Li5YS4 (Immm); r²SCAN; electron density of states mass 1.7 m_e; effective density of conduction states at 300 K 5.4e+19 per cm³; distance to the next conduction band 1.26 eV; hole mass 0.62 m_e; hole density of states mass 1.7 m_e; effective density of valence states at 300 K 5.6e+19 per cm³
Dy2 Rb3 S6 Sm1 (C2/m); r2SCAN+rVV10; electron density of states mass 1.3 m_e; effective density of conduction states at 300 K 3.8e+19 per cm³; distance to the next conduction band 0.48 eV; hole mass 0.92 m_e; hole density of states mass 1.8 m_e; effective density of valence states at 300 K 5.8e+19 per cm³
Br8 Na1 Sb1 Sn2 (P2/m); r2SCAN+rVV10; electron density of states mass 1.6 m_e; effective density of conduction states at 300 K 5e+19 per cm³; distance to the next conduction band 0.03 eV; hole mass 0.56 m_e; hole density of states mass 0.57 m_e; effective density of valence states at 300 K 1.1e+19 per cm³
Al1 F6 Rb1 Tl2 (R-3m); r²SCAN; electron density of states mass 1.3 m_e; effective density of conduction states at 300 K 3.7e+19 per cm³; distance to the next conduction band 0.65 eV; hole mass 1.8 m_e; hole density of states mass 9.9 m_e; effective density of valence states at 300 K 7.8e+20 per cm³
K3MoO(SH)S3 (Pmn21); r2SCAN+rVV10; electron density of states mass 2.9 m_e; effective density of conduction states at 300 K 1.3e+20 per cm³; distance to the next conduction band 0.00 eV; hole mass 5.8 m_e; hole density of states mass 6.3 m_e; effective density of valence states at 300 K 4e+20 per cm³
CsRb2Pb2F7 (C2/m); r²SCAN; electron density of states mass 0.77 m_e; effective density of conduction states at 300 K 1.7e+19 per cm³; distance to the next conduction band 1.00 eV; hole mass 0.87 m_e; hole density of states mass 1.1 m_e; effective density of valence states at 300 K 3.1e+19 per cm³
Ba1 O1 (P6_3/mmc); r²SCAN; electron density of states mass 1.4 m_e; effective density of conduction states at 300 K 4.2e+19 per cm³; distance to the next conduction band 0.00 eV; hole mass 4.1 m_e; hole density of states mass 9.2 m_e; effective density of valence states at 300 K 7e+20 per cm³
spinel HgCr2O4; r2SCAN+U; electron density of states mass 0.19 m_e; effective density of conduction states at 300 K 2.1e+18 per cm³; distance to the next conduction band of its spin 1.88 eV; distance to the conduction bottom of the other spin 0.41 eV; hole mass 5.5 m_e; hole density of states mass 17 m_e
Cu2 Er1 O2 S2 Y1 (P4mm); r²SCAN; electron density of states mass 0.36 m_e; effective density of conduction states at 300 K 5.5e+18 per cm³; distance to the next conduction band 0.54 eV; hole mass 1.2 m_e; hole density of states mass 2.8 m_e; effective density of valence states at 300 K 1.2e+20 per cm³
Tl2TiO3 (Pnma); r²SCAN; electron density of states mass 0.45 m_e; effective density of conduction states at 300 K 7.7e+18 per cm³; distance to the next conduction band 0.68 eV; hole mass 3.3 m_e; hole density of states mass 8.6 m_e; effective density of valence states at 300 K 6.3e+20 per cm³
Ca1 Cl1 Fe1 O2 (C2/m); r2SCAN+U; electron density of states mass 16 m_e; effective density of conduction states at 300 K 1.6e+21 per cm³; distance to the next conduction band of its spin 0.02 eV; hole mass 30 m_e; hole density of states mass 15 m_e; effective density of valence states at 300 K 1.5e+21 per cm³
Ca1 O11 P4 (P2_1/c); r²SCAN; electron density of states mass 0.59 m_e; effective density of conduction states at 300 K 1.1e+19 per cm³; distance to the next conduction band 0.68 eV; hole density of states mass 24 m_e; effective density of valence states at 300 K 3e+21 per cm³; distance to the next valence band 0.00 eV
Rb2 S1 Te2 V1 (P-1); r2SCAN+rVV10; electron density of states mass 3.2 m_e; effective density of conduction states at 300 K 1.4e+20 per cm³; distance to the next conduction band 0.33 eV; hole mass 11 m_e; hole density of states mass 10 m_e; effective density of valence states at 300 K 8.3e+20 per cm³
Hg6Si2O7 (C2/m); r²SCAN; electron density of states mass 1.3 m_e; effective density of conduction states at 300 K 3.9e+19 per cm³; distance to the next conduction band 0.81 eV; hole mass 0.89 m_e; hole density of states mass 2.7 m_e; effective density of valence states at 300 K 1.1e+20 per cm³
TbYGeBr2 (P3m1); r2SCAN+rVV10; electron density of states mass 1.1 m_e; effective density of conduction states at 300 K 2.8e+19 per cm³; distance to the next conduction band 2.43 eV; hole mass 1.1 m_e; hole density of states mass 2.4 m_e; effective density of valence states at 300 K 9.4e+19 per cm³
C9H12BNO4 (P21); r2SCAN+rVV10; electron density of states mass 6.0 m_e; effective density of conduction states at 300 K 3.7e+20 per cm³; distance to the next conduction band 0.13 eV; hole mass 3.2 m_e; hole density of states mass 3.4 m_e; effective density of valence states at 300 K 1.6e+20 per cm³
Ac1 Br2 F1 (R3m); r2SCAN+rVV10; electron density of states mass 0.80 m_e; effective density of conduction states at 300 K 1.8e+19 per cm³; distance to the next conduction band 1.52 eV; hole mass 1.1 m_e; hole density of states mass 1.4 m_e; effective density of valence states at 300 K 4.1e+19 per cm³
Ca1 F5 Fe1 (C2/c); r2SCAN+U; electron density of states mass 42 m_e; effective density of conduction states at 300 K 6.9e+21 per cm³; distance to the next conduction band of its spin 0.00 eV; hole mass 3.4 m_e; hole density of states mass 13 m_e; effective density of valence states at 300 K 1.2e+21 per cm³
I5 In4 Tl1 (R-3m); r2SCAN+rVV10; electron density of states mass 0.61 m_e; effective density of conduction states at 300 K 1.2e+19 per cm³; distance to the next conduction band 0.53 eV; hole mass 0.29 m_e; hole density of states mass 0.69 m_e; effective density of valence states at 300 K 1.4e+19 per cm³
F4 Ni1 Rh1 (P-1); r2SCAN+U; electron density of states mass 4.0 m_e; effective density of conduction states at 300 K 2e+20 per cm³; distance to the next conduction band of its spin 0.00 eV; hole mass 34 m_e; hole density of states mass 21 m_e; effective density of valence states at 300 K 2.4e+21 per cm³
Np1 O6 Rb1 Sr2 (P2_1/c); r²SCAN; electron density of states mass 45 m_e; effective density of conduction states at 300 K 7.5e+21 per cm³; distance to the next conduction band 0.00 eV; hole mass 5.1 m_e; hole density of states mass 7.1 m_e; effective density of valence states at 300 K 4.7e+20 per cm³
pyrochlore Y2Pt2O7; r²SCAN; electron density of states mass 2.0 m_e; effective density of conduction states at 300 K 7e+19 per cm³; distance to the next conduction band 0.00 eV; hole mass 1.8 m_e; hole density of states mass 5.9 m_e; effective density of valence states at 300 K 3.6e+20 per cm³
C18H34N4O6 (P-1); r2SCAN+rVV10; electron density of states mass 7.0 m_e; effective density of conduction states at 300 K 4.6e+20 per cm³; distance to the next conduction band 2.04 eV; hole mass 31 m_e; hole density of states mass 15 m_e; effective density of valence states at 300 K 1.5e+21 per cm³
C24H28B2CaN16O2 (P-1); r2SCAN+rVV10; electron density of states mass 4.6 m_e; effective density of conduction states at 300 K 2.5e+20 per cm³; distance to the next conduction band 0.00 eV; hole mass 4.9 m_e; hole density of states mass 4.3 m_e; effective density of valence states at 300 K 2.2e+20 per cm³